[HSE06 hybrid DFT] an As vacancy near the interface of pseudomorphic Al0.25Ga0.75As on GaAs(001), 5.0 Å into the Al0.25Ga0.75As from interface 1, at a site bonded to 1 Al + 3 Ga (remark: one site in one model; this method missed its lab check): isotropic Ga-69 hyperfine coupling of the atom with the most spin (charge state -2) = 1497.0 MHz
[HSE06 hybrid DFT] interstitial H close to the interface of Al₂O₃ on the As-terminated (001) surface of GaAs, 2.4 Å into the GaAs from interface 2, the lower As-terminated (001) face of GaAs against Al2O3, bonded to 1 As at charge +1, bonded to 1 Ga at charge -1 (remark: one site in one model; this method missed its lab check): isotropic Ga-69 hyperfine coupling of the atom with the most spin (charge state 0) = 1749.6 MHz